At the r2SCAN level, tetragonal LaFeRuGe2 (I-4m2) shows an average volume per atom of 18 Å^3/atom.